Computed values

formula; symmetry; case; functional; remark; result
wurtzite GaN; P63mc; Sn on Ga's site next to a vacancy of Ga, charge -2, atom: N with 2 Ga at 1.87 Å and 1 Sn at 1.96 Å, 2.0 Å from the defect; HSE06 ΔSCF on r2SCAN geometries; such values missed their lab check; ΔEB(N 1s) relative to the perfect crystal -1.65 eV
gaseous TaMeCl; -; name: chloro(methyl)tantalum; ωB97M-V//ωB97X-D3(BJ); a ground state's spin is unsure; "energy of the relaxed cation relative to the cation at the neutral geometry -0.44 eV; ΔE_relax (anion, neutral geometry → anion geometry) -0.13 eV"
orthorhombic ZrIr; #63; -; RPBE; not checked against measurements; "λ 0.201; transport electron-phonon coupling constant λtr along a 0.218; transport electron-phonon coupling constant λtr along b 0.220; transport electron-phonon coupling strength λtr for current along c 0.194; ωln (log-averaged phonon frequency) 11.6 meV"
gaseous Cr(acac)2⁻; -; quartet, anion of: bis(acetylacetonato)chromium; ωB97X-D3(BJ); -; "shortest Cr–O bond length (central atom to ligand) 1.917 Å; longest Cr–O distance from the central atom to a ligand 2.061 Å; smallest ∠(O–Cr–O) 86 deg; maximum O-Cr-O angle 175 deg"
bare W(110); -; "surface W atom (bonded to 10 W, and to O and C of the adsorbate; 0.2 Å above the adsorbate-free surface's top heavy atom) beside intact adsorbed CO2, coverage 0.88 per nm²"; r2SCAN ΔSCF on r2SCAN+rVV10 geometries; "its lab check passed, but had no case like this; at best metastable, as a reacted form is lower"; "Fermi-referenced W 4f7/2 XPS binding energy calibrated to a single measured peak 31.59 eV; W 4f7/2 binding energy shift relative to the substrate peak 0.20 eV; W 4f7/2 XPS shift due to initial-state effects, measured from the substrate's own peak 0.37 eV; ΔBE_final(W 4f7/2) vs. substrate peak -0.17 eV"
Ruddlesden-Popper Ba2HfO4; -; (001) film at 0% biaxial strain, space group I4/mmm, the ideal Ruddlesden-Popper cell's axes a ≤ b; LDA; "the same calculation in r2SCAN+rVV10 missed its lab check; r2SCAN+rVV10 missed a lab check of how strain shifts anatase's soft mode"; "soft phonon frequency for polarization along a 99 cm^-1; soft-mode frequency along the b axis 99 cm^-1; soft-mode frequency along the c axis 145 cm^-1; ratio of the soft-mode dielectric strength to the ionic permittivity along a 0.61; soft-mode share of the b-axis lattice permittivity 0.61; soft-mode dielectric strength normalised to the sum over all polar phonons (E ∥ c) 0.34"
phosphosilicate glass (PSG) with P:Si = 1:8 (Si32P4O74 model); -; reaction P-O + H2O → P-OH + H-O of one molecule with one P-O bond, attack on P with 4 O ligands, at one bond of length 1.56 Å selected for a low TS, leaving O attached to 1 P and 1 Si at 153° relative to the bond; r2SCAN+rVV10; the glass is a bond-switching model; "zero-point vibrational energy correction for the pre-reactive complex with respect to the separated molecule and glass 0.11 eV; zero-point contribution to the energy of reaction (referenced to the isolated molecule and pristine glass) 0.11 eV"
a-WO3 surface (4.1 OH nm⁻²) representing the native oxide of tungsten; -; "reaction C2H3O2* + H2O → AcOH + OH* at a full inhibitor layer of acetic acid (bound by AcOH + OH* → C2H3O2* + H2O; 3.4 per nm²), supercell area of 1.46 nm²"; optB88-vdW//r2SCAN+rVV10; "r2SCAN+rVV10 missed its lab check on layers' densities and losses; one patch of a glass that a learned potential made; other bonds change too"; "reaction energy before product desorption, relative to the separated reactants -0.94 eV; overall reaction energy, separated reactants to separated products -0.35 eV; energy of desorption of the volatile product 0.59 eV"
tetragonal PdSe; #84; r2SCAN-relaxed structure; r2SCAN + Boltzmann transport with a constant mean free path; "this method missed its lab check; its Fermi surface is small, so slight doping could change this greatly; it has a gap, or nearly one, in some functional, so may be no metal; the bands' parts of the mean Hall coefficient nearly cancel, so unequal scattering could change even its sign"; "effective carrier density derived from the magnitude of the averaged Hall coefficient at 295 K 0.268 ×10²² cm⁻³; ratio of Hall mobility to mean free path (in nm) at 295 K 0.510 cm²/Vs"
reaction Ta(GeH3)Cl4(g) → Ta(GeH3)Cl3(g) + Cl(g); -; -; PBE0-D3(BJ)//ωB97X-D3(BJ); not checked against measurements; bond dissociation energy D_0 3.87 eV
interstitial H in amorphous InGaZnO4 of low density (5.24 g/cm³); -; -; DD-PBE0; "a learned potential made the glass; leaves out levels buried in the valence band"; standard deviation across sites of the occupied Kohn–Sham hydrogen level, in the -1 charge state 0.23 eV
α-quartz SiO2; #154; tin–oxygen defect pair (Sn_Si–O_i), charge 0, atom: O with 1 O at 1.52 Å and 1 Sn at 1.97 Å, part of the defect; r²SCAN; -; "QTAIM atomic charge of O in the ground state -0.63 e; Bader charge difference Δq of O (defective minus pristine crystal) 0.99 e"
an isolated pair of neutral Ne and Rb atoms; -; lowest electronic state found, relative to the separate atoms; scalar-relativistic r2SCAN; not checked against measurements; "pair potential V(r) at r = 0.2 Å 7139.8 eV; pair potential V(r) at r = 0.25 Å 4509.3 eV; pair potential V(r) at r = 0.3 Å 2962.0 eV; pair potential V(r) at r = 0.35 Å 2018.2 eV; pair potential V(r) at r = 0.4 Å 1425.0 eV; pair potential V(r) at r = 0.45 Å 1040.8 eV"
gas-phase dissociative electron attachment e⁻ + W(iPr)Cl5 → W(iPr)Cl4⁻ + Cl; -; -; ωB97M-V//ωB97X-D3(BJ); "not checked against measurements; far from the other functionals"; Eth (thermochemical, 0 K) -1.29 eV
an isolated pair of neutral Ar and Hf atoms; -; lowest electronic state found; scalar-relativistic r2SCAN; -; "splitting between the two lowest-energy electron configurations found (R = 0.3 Å) 0.61 eV; splitting between the two lowest-energy electron configurations found (R = 0.35 Å) 0.09 eV; splitting between the two lowest-energy electron configurations found (R = 0.4 Å) 0.06 eV; splitting between the two lowest-energy electron configurations found (R = 0.45 Å) 0.64 eV; splitting between the two lowest-energy electron configurations found (R = 0.5 Å) 0.59 eV; splitting between the two lowest-energy electron configurations found (R = 0.6 Å) 0.29 eV"
second transition state in the aqueous cleavage of the Si-N bond of SiF3-N(SiH3)2 (a cluster model of silicon nitride) by H3PO4 with H3O⁺; -; "3 further explicit waters, etchant at 1 mol/L, its parts already together, associative path; at this point: H transfer"; ωB97M-V/SMD//B3LYP-D4; -; "Si-N WBO (bond to leaving group) 0.62; IAO charge on the central Si atom 1.99 e; IAO-derived partial atomic charge on the N being displaced -1.22 e"
free-standing ZrO2 slab (parent phase: non-polar orthorhombic Pbcn, orientation: (010), cation layers: 4); -; bare slab, Miller indices for a 5.0 × 5.6 × 5.2 Å cell; HSE06 on r2SCAN+rVV10 geometries; "not checked against measurements; the Pbcn crystal isn't quite a minimum; it may have no barrier to the lower form; only metastable; the k-mesh can miss a band edge"; "ionisation energy (mean of both faces) 5.28 eV; average electron affinity (EA) of the top and bottom surfaces 1.25 eV; theoretical band gap (counting any surface states) 4.03 eV"
aqueous species Zr(C2H3O2)(OH)4(H2O)⁻; -; "octahedral, singlet, ligand bound by 1 carboxyl O; ligand, in any protonation state: acetate"; B3LYP-D4/C-PCM with 12 explicit outer waters; -; "average Zr–O(carboxyl) bond length 2.181 Å; mean Zr–OH bond distance 2.062 Å; mean Zr–O(water) bond distance 2.393 Å; number of hydrogen bonds accepted from the solute by outer-shell water molecules 5; no. of H-bonds accepted from outer H₂O 9"
surface reaction CCCCC_ads → CCCC_ads + C_ads over Rh(211); -; -; r2SCAN+rVV10//rev-vdW-DF2; "not checked against measurements; the slab's lower magnetic state isn't used"; energy change of the surface reaction, each species adsorbed on its own -1.07 eV
Mg(EtCp)2 adsorbed on hydroxylated α-Al2O3(0001), with 15.3 bridging OH per nm²; -; undissociated, 0.73 molecules/nm²; r2SCAN+rVV10; partly dissociated, with a bond stretched by over 18%; "adsorption-induced deformation energy of the surface 1.52 eV; deformation energy of the adsorbate 3.66 eV; interaction term of the adsorption energy, with adsorbate and surface in their deformed geometries -6.41 eV; nonlocal dispersion contribution to the adsorption energy -0.82 eV"
β-Ga2O3; #12; chromium substitutional on gallium, oct. Ga site, uncharged, 3 unpaired e⁻, defect conc. 1E20/cm³, direction-averaged; r2SCAN + T-matrix and Boltzmann transport; "this method missed its lab check; leaves out scattering by the defect's spin or reorientation; probably a little high, from the phonon mesh"; "phonon thermal conductivity degradation (T = 300 K) 2.5 %; 300 K thermal resistivity rise due to defects 1.4 m K/kW"
Li2ZnSi; P63/mmc; r2SCAN structure; LAK + Boltzmann transport with a constant mean free path; not checked against measurements; "orbital MR (B ⊥ I, Bλ = 100 T nm, three-axis average) 2.6 %; orbital MR (B ⊥ I, Bλ = 1000 T nm, three-axis average) 61 %; longitudinal orbital MR (three-axis average, field × mean free path = 100 T nm) 0.21 %; longitudinal orbital MR (three-axis average, field × mean free path = 1000 T nm) 3.2 %"
saddle point for the gas-phase SiH(CH3)3 + HI → SiHI(CH3)2 + CH4 protonolysis reaction; -; singlet PES; ωB97X-D3(BJ); -; "absolute frequency of the imaginary mode 258 cm^-1; length of the additional Si-H bond between the two reactants 1.85 Å; Si-H MBO (additional reactant–reactant bond) 0.18; net Hirshfeld charge on the first reactant moiety 0.39 e"
OH-terminated amorphous HfO2 (6.7 OH nm⁻²); -; "reaction HfCl4 → HfCl3* + Cl* at a full inhibitor layer of 2,2,6,6-tetramethyl-3,5-heptanedione (enol) (bound by Hthd + OH* → C11H19O2* + H2O; 1.7 per nm²), 1.19 nm² periodic slab, gas held at 10 Pa"; transition-state theory on rev-vdW-DF2//r2SCAN+rVV10; "not checked against measurements; from a constrained structure, not a true saddle; one patch of a glass that a learned potential made; the top may be a constrained point on the way into the layer; with estimated vibrations"; log10 of the forward rate constant from the adsorbed state (s⁻¹) at 250 °C -2.0
gas-phase reaction AlCl → Al + Cl; -; -; rev-vdW-DF2//PBE0-D3(BJ); not checked against measurements; molar reaction enthalpy at 298 K 501.4 kJ/mol
the gas-phase dissociative electron attachment e⁻ + ZrCl3(NHtBu) → ZrCl2(NHtBu) + Cl⁻; -; -; PBE0-D3(BJ)//ωB97X-D3(BJ); not checked against measurements; Eth (thermochemical, 0 K) 1.46 eV
O_i at the asymmetric 31° (-5 -3 4)/(-3 2 1) GB in θ-CuAl2; -; site no. 80 of 88 in order of increasing energy from a machine-learning potential, 0.91 solutes per nm²; RPBE; not checked against measurements; energy of segregation from the most favourable site in bulk CuAl2 (negative if exothermic) 1.47 eV
w-AlN(0001) capacitor (W(110) electrodes, shorted, V = 0); -; 12 cation planes thick, bcc W strained to fit the film, abrupt single-domain model, at the interface that the polarization points toward; r2SCAN+rVV10; not checked against measurements; "d_int (last cation plane of the film to first plane of the electrode) 2.59 Å; buckling of the first electrode layer 0.10 Å; QTAIM charge per unit area on the closer half of the electrode -4.54 e/nm²; average net Bader charge of the outermost N in the film -2.39 e; max. height of film N above the film's terminating cation layer -0.60 Å"
the reaction MoH2Cp2* + O* → MoH2(cyclo[CCHCHCHCH])(Cp)* + OH* on Mo(110) precovered with 11.4 O per nm²; -; 1.75 nm² cell; harmonic transition-state theory on optB88-vdW//rev-vdW-DF2; "the same calculation in rev-vdW-DF2 missed its lab check on clean surfaces' barriers; the layer rearranges into a lower form than its reference; the layer has a lower arrangement that the search missed; the layer rearranges into a higher form than its reference, and a lower one may exist; may be too fast, as any rise to the separated fragments isn't counted"; "log10 of the forward rate coefficient in s⁻¹ per surface site at 200 °C, for unit coverages of the reactants 1.1; log10 of the forward rate coefficient in s⁻¹ per surface site at 300 °C, for unit coverages of the reactants 3.4; log10 of the forward rate coefficient in s⁻¹ per surface site at 400 °C, for unit coverages of the reactants 5.0"
bare TiN(100); -; "reaction [CH3O]* + Hf(NMe2)4 → NMe2* + [CH3O]Hf(NMe2)3 (Hf(NMe2)4 = tetrakis(dimethylamido)hafnium) at a full inhibitor layer of trimethoxy(propyl)silane (bound by Si(nPr)(OMe)3 → SiC5H13O2* + CH3O*; 1.7 per nm²), less one molecule per cell,, 1.78 nm² cell, gas at 10 Pa"; transition-state theory on optB88-vdW//r2SCAN+rVV10; "not checked against measurements; from a constrained structure, not a true saddle; in the adsorbed product the ligand only bridges to the surface; its electronic state is in doubt; the constraint may raise the top; the products lie above the transition state; with estimated vibrations"; "log10(r_net / s⁻¹) per site at 150 °C, competing reactions neglected 1.4; log10(r_net / s⁻¹) per site at 250 °C, competing reactions neglected -0.2; log10(r_net / s⁻¹) per site at 350 °C, competing reactions neglected -1.4"
gas-phase dissociative electron attachment e⁻ + AlCl3(PMe3) → AlCl3⁻ + PMe3; -; -; ωB97M-V//ωB97X-D3(BJ); not checked against measurements; Eth (thermochemical, 0 K) 0.29 eV
amorphous phase of In-Ga-Zn-O with 4:1:1 cation stoichiometry; -; "O atom (bonded to 2 In and 1 Ga; 3.51 Å from the defect) at an O vacancy holding two H (charge +2; as one H on metal and a hydroxyl; the missing O was bonded to 2 In, 1 Ga and 1 Zn; nearest metals In at 1.6 Å, Ga at 2.4 Å, In at 2.5 Å, Zn at 2.8 Å and In at 3.7 Å)"; LAK on r2SCAN geometries; "such values missed their lab check; a learned potential made the glass"; electric quadrupole coupling constant C_Q of the O-17 nucleus 4.60 MHz